First-principles data

orthorhombic Ni3 Rb2 S4 (Fmmm), -2.25% strain along [010], no Poisson relaxation by DFT (PBEsol) → energy relative to the unstrained structure 2.983 meV per atom, uniaxial normal stress (compression negative) -1.866 GPa
paraelectric antimony sulfide iodide, uniaxially strained by +1.2% along [010] by SevenNet-l3i5+D3(BJ) (machine-learned potential) → energy relative to the unstrained structure 0.556 meV per atom, uniaxial normal stress (compression negative) 0.512 GPa